First-principles data

formula; symmetry; system; theory; density of states within about 0.4 eV of the Fermi level [states/eV per atom]; spin polarisation near the Fermi level [%]; largest spin moment on one atom [μB]; energy relative to the unstrained cell [meV/atom]; mean in-plane stress, positive in tension [GPa]
MnPt9Au2; P4/mmm; -0.75% biaxial strain in the (100) plane; DFT (PBEsol); 0.974; 8.42; 3.650; 1.354; -1.920